Calculations on regular Ga–O bond near the interface between amorphous InGa3Zn2O8 and amorphous Al2O3 on top of it (0.9 Å into the amorphous InGa3Zn2O8 from interface 2, total charge 0, reaction: Ga-O + H2 → Ga-H + H-O) with HSE06 hybrid DFT (remark: one path at one site in one model; not checked against measurements) yield an initial-state energy, E_IS, with the lone neutral site and H2 in the gas phase as the energy zero of 0.64 eV, an apparent activation energy relative to the separated neutral site and gas-phase H2 of 1.58 eV and a final-state energy relative to the isolated neutral site and gas-phase H2 of 1.17 eV. Calculations on regular In–O bond near the interface between amorphous In3GaZn2O8 and amorphous Al2O3 on top of it (1.7 Å into the amorphous In3GaZn2O8 from interface 1, total charge 0, reaction: In-O + H2 → In-H + H-O) with r2SCAN meta-GGA (remark: one path at one site in one model; may include a change elsewhere in the stack; not checked against measurements) yield an initial-state energy, E_IS, with the lone neutral site and H2 in the gas phase as the energy zero of 0.88 eV and an apparent activation energy relative to the separated neutral site and gas-phase H2 of 1.39 eV. Calculations on V_O near the SiO2/Si0.75Ge0.25(001) interface, Si0.75Ge0.25 strained to Si (0.9 Å into the Si0.75Ge0.25 from interface 1, total charge 0, reaction: Si-Si + H2 → Si-H + H-Si) with HISS (remark: one path at one site in one model; the reactants have a lower arrangement; not checked against measurements) yield an initial-state energy, E_IS, with the lone neutral site and H2 in the gas phase as the energy zero of 0.13 eV. Calculations on O vacancy close to the Si(001)/Si4O5N2 interface (1.9 Å into the amorphous Si4O5N2 from interface 1, total charge 0, reaction: Si-Si + H2 → Si-H + H-Si) with HSE06 hybrid DFT (remark: one path at one site in one model; not checked against measurements) yield an initial-state energy, E_IS, with the lone neutral site and H2 in the gas phase as the energy zero of 0.43 eV, an apparent activation energy relative to the separated neutral site and gas-phase H2 of 2.27 eV and a final-state energy relative to the isolated neutral site and gas-phase H2 of 0.10 eV. Calculations on O vacancy close to the Si(001)/SiO2 interface (0.0 Å into the Si from interface 1, total charge 0, reaction: Si-Si + H2 → Si-H + H-Si) with r²SCAN+rVV10 (remark: one path at one site in one model; the reactants have a lower arrangement; not checked against measurements) yield an initial-state energy, E_IS, with the lone neutral site and H2 in the gas phase as the energy zero of 0.82 eV. With r²SCAN+rVV10, we obtain for V_O near the a-SiO2/a-InGaZnO4 interface, model 2 (1.2 Å into the amorphous InGaZnO4 from interface 1, total charge 0, reaction: the O vacancy + H2 → 2 H on its cations) (remark: one path at one site in one model; not checked against measurements) an initial-state energy, E_IS, with the lone neutral site and H2 in the gas phase as the energy zero of 0.04 eV and an apparent activation energy relative to the separated neutral site and gas-phase H2 of 1.18 eV. With RPBE, we obtain for oxygen vacancy near the a-HfO2/a-In3GaZn2O8 interface (6.3 Å into the amorphous In3GaZn2O8 from interface 2, total charge 0, reaction: the O vacancy + H2 → 2 H on its cations) (remark: one path at one site in one model; may include a change elsewhere in the stack; not checked against measurements) an initial-state energy, E_IS, with the lone neutral site and H2 in the gas phase as the energy zero of 0.82 eV, an apparent activation energy relative to the separated neutral site and gas-phase H2 of 1.54 eV and a final-state energy relative to the isolated neutral site and gas-phase H2 of 0.69 eV. With r²SCAN+rVV10, we obtain for a regular Si-O bond near the interface of HfO2/SiO2 on Si(001) (1.7 Å into the amorphous SiO2 from interface 1, the upper (001) face of Si against SiO2, total charge 0, reaction: among the atoms of Si-O + H2, a step that breaks Hf-H and H-H and forms O-H and Si-H) (remark: one path at one site in one model; not checked against measurements) an initial-state energy, E_IS, with the lone neutral site and H2 in the gas phase as the energy zero of -0.35 eV and a final-state energy relative to the isolated neutral site and gas-phase H2 of 1.66 eV. With RPBE, we obtain for regular Hf–O bond near the interface between amorphous InGa3Zn2O8 and amorphous HfO2 on top of it (1.6 Å into the amorphous HfO2 from interface 2, total charge 0, reaction: Hf-O + H2 → Hf-H + H-O) (remark: one path at one site in one model; not checked against measurements) an initial-state energy, E_IS, with the lone neutral site and H2 in the gas phase as the energy zero of 1.14 eV, an apparent activation energy relative to the separated neutral site and gas-phase H2 of 2.01 eV and a final-state energy relative to the isolated neutral site and gas-phase H2 of 1.72 eV. With HISS, we obtain for regular Zn–O bond near the interface between amorphous InGaZn4O7 and amorphous HfO2 on top of it (0.2 Å into the amorphous HfO2 from interface 1, total charge 0, reaction: Zn-O + H2 → Zn-H + H-O) (remark: one path at one site in one model; an end point may not be fully relaxed; the reactants have a lower arrangement; not checked against measurements) an initial-state energy, E_IS, with the lone neutral site and H2 in the gas phase as the energy zero of 1.94 eV. Calculations on regular Ga–O bond near the interface between amorphous InGaZnO4 and amorphous Al2O3 on top of it (1.1 Å into the amorphous InGaZnO4 from interface 2, total charge 0, reaction: Ga-O + H2 → Ga-H + H-O) with HSE06 hybrid DFT (remark: one path at one site in one model; may include a change elsewhere in the stack; not checked against measurements) yield an initial-state energy, E_IS, with the lone neutral site and H2 in the gas phase as the energy zero of 1.39 eV, an apparent activation energy relative to the separated neutral site and gas-phase H2 of 1.96 eV and a final-state energy relative to the isolated neutral site and gas-phase H2 of 1.76 eV. With r²SCAN+rVV10, we obtain for an O vacancy near the SiO2/4H-SiC interface on the polar basal-plane faces (3.5 Å into the amorphous SiO2 from interface 1, the Si face, (0001), of 4H-SiC against SiO2, total charge 0, reaction: Si-Si + H2 → Si-H + H-Si) (remark: one path at one site in one model; not checked against measurements) an initial-state energy, E_IS, with the lone neutral site and H2 in the gas phase as the energy zero of 0.15 eV, an apparent activation energy relative to the separated neutral site and gas-phase H2 of 1.85 eV and a final-state energy relative to the isolated neutral site and gas-phase H2 of -1.10 eV.